First-principles data

m-HfO2, point defect Pb_Hf, charge -1, spin 1/2, about C1 symmetry, nucleus: O with 2 Hf at 1.99 to 2.08 Å and 1 Pb at 2.18 Å, 2.18 Å from the atom with the most spin | DFT-HSE06 (remark: this charge is never the stable one) | atomic p spin population ρp (PAW sphere) 0.079 electrons
β-Ga2O3 (space group C2/m), Ca on Ga's site next to In on Ga's site, charge 0, spin 1/2, on the Ga site with 6 O at a mean 2.00 Å and the Ga site with 6 O at a mean 2.00 Å, about C1 symmetry, nucleus: O with 2 Ga at 1.90 to 2.06 Å and 1 Ca at 2.32 Å, with the most spin | DFT-HSE06 | atomic p spin population ρp (PAW sphere) 0.677 electrons
MgO (magnesium oxide), Na_Mg-v_Mg complex, charge +1, spin 2, about C2v symmetry, nucleus: O with 6 Mg at 2.06 to 2.14 Å, 5.83 Å from the atom with the most spin, mean of 2 alike | DFT-HSE06 | atomic p spin population ρp (PAW sphere) 0.030 electrons
HfZrO4 (hafnium zirconium oxide) (space group Pc, No. 7), Al_Hf-H_i complex, polar orthorhombic phase, Hf and Zr in alternate (001) planes, charge +1, spin 1/2, about C1 symmetry, nucleus: O with 2 Hf at 2.06 to 2.13 Å and 1 Zr at 2.19 Å, 2.59 Å from the atom with the most spin | DFT-HSE06 (remark: a lower, rearranged state exists) | atomic p spin population ρp (PAW sphere) 0.071 electrons
AlN (aluminum nitride), Ge_Al-v_N complex, charge +1, spin 1/2, about Cs symmetry, nucleus: N with 4 Al at 1.86 to 1.90 Å, 4.77 Å from the atom with the most spin, mean of 2 alike | DFT-HSE06 | atomic p spin population ρp (PAW sphere) 0.026 electrons
α-quartz SiO2 (space group P3221), C on Si's site next to interstitial K, charge 0, spin 1/2, about C1 symmetry, nucleus: O with 1 C at 1.31 Å and 1 Si at 1.62 Å, 1.31 Å from the atom with the most spin | DFT-HSE06 | atomic p spin population ρp (PAW sphere) 0.059 electrons
GaN (gallium nitride), Cd_Ga-Fe_Ga complex, charge 0, spin 2, about C1 symmetry, nucleus: N with 3 Ga at 1.95 to 1.97 Å and 1 Fe at 1.96 Å, 1.96 Å from the atom with the most spin | DFT-HSE06 | atomic p spin population ρp (PAW sphere) 0.099 electrons
monoclinic ZrO2 (space group P21/c), Rh on Zr's site, charge -2, spin 1/2, about C1 symmetry, nucleus: O with 2 Zr at 2.00 to 2.11 Å and 1 Rh at 2.15 Å, 2.15 Å from the atom with the most spin | DFT-HSE06 (remark: this charge is never the stable one) | atomic p spin population ρp (PAW sphere) 0.009 electrons
BN (space group F-43m, No. 216), point defect Ni_B, charge -1, spin 1, about Cs symmetry, nucleus: N with 3 B at 1.50 to 1.51 Å and 1 Ni at 1.82 Å, 1.82 Å from the atom with the most spin, mean of 2 alike | DFT-HSE06 | atomic p spin population ρp (PAW sphere) 0.071 electrons
HfSiO4 (space group I41/amd, No. 141), point defect Ge_Hf, charge +1, spin 1/2, about C1 symmetry, nucleus: O with 1 Si at 1.61 Å and 2 Hf at 2.11 to 2.24 Å, 2.61 Å from the atom with the most spin | DFT-HSE06 | atomic p spin population ρp (PAW sphere) 0.039 electrons